monoclinic Sm$_3$OSF$_5$ (#6) / r2SCAN / nearest-neighbour bond length d(Sm–O): 2.29 Å / nearest-neighbour bond length d(Sm–F): 2.32 Å / nearest-neighbour bond length d(Sm–S): 2.91 Å
rhombohedral BaHgF$_6$ (#166) / r2SCAN / nearest-neighbour bond length d(Hg–F): 2.08 Å / nearest-neighbour bond length d(Ba–F): 2.82 Å
triclinic C$_{12}$H$_{24}$MnN$_{10}$O$_{10}$ (#2) / r2SCAN+rVV10 / nearest-neighbour bond length d(O–H): 0.98 Å / nearest-neighbour bond length d(C–H): 1.08 Å / nearest-neighbour bond length d(C–O): 1.23 Å / d$_{NN}$(N–N): 1.31 Å / nearest-neighbour bond length d(C–N): 1.33 Å / nearest-neighbour bond length d(Mn–O): 2.14 Å
Na4(AsO4)(OH) (Pnma) / r2SCAN / nearest-neighbour bond length d(H–O): 0.96 Å / nearest-neighbour bond length d(As–O): 1.69 Å / nearest-neighbour bond length d(Na–O): 2.30 Å
hexagonal Ti$_6$CuSn$_2$ (#189) / r2SCAN / nearest-neighbour bond length d(Ti–Cu): 2.50 Å / nearest-neighbour bond length d(Ti–Sn): 2.84 Å
monoclinic BiSnO$_2$F (#11) / r2SCAN / nearest-neighbour bond length d(Sn–O): 2.18 Å / nearest-neighbour bond length d(Bi–O): 2.20 Å / nearest-neighbour bond length d(Bi–F): 2.43 Å
Ti2TaZnC (P4/mmm) / r2SCAN / nearest-neighbour bond length d(Ti–C): 2.07 Å / nearest-neighbour bond length d(Ta–C): 2.13 Å / nearest-neighbour bond length d(Ta–Zn): 2.93 Å
monoclinic La$_6$YAg$_2$ (#12) / r2SCAN / nearest-neighbour bond length d(Y–Ag): 3.04 Å / nearest-neighbour bond length d(La–Ag): 3.22 Å / d$_{NN}$(La–La): 3.46 Å
orthorhombic TaNi$_2$Te$_2$ (#62) / r2SCAN+rVV10 / d$_{NN}$(Ni–Ni): 2.38 Å / nearest-neighbour bond length d(Ni–Te): 2.50 Å / nearest-neighbour bond length d(Ni–Ta): 2.69 Å
NbVSnC (P-3m1) / r2SCAN / nearest-neighbour bond length d(V–C): 2.07 Å / nearest-neighbour bond length d(Nb–C): 2.18 Å / nearest-neighbour bond length d(V–Sn): 2.88 Å
Cs2Ho2PuS6 (C2/m) / r2SCAN+rVV10 / nearest-neighbour bond length d(Pu–S): 2.70 Å / nearest-neighbour bond length d(Ho–S): 2.72 Å / nearest-neighbour bond length d(Cs–S): 3.49 Å
orthorhombic Pt$_3$SnBi$_2$ (#63) / r2SCAN / nearest-neighbour bond length d(Pt–Sn): 2.74 Å / d$_{NN}$(Pt–Pt): 2.77 Å / nearest-neighbour bond length d(Pt–Bi): 2.85 Å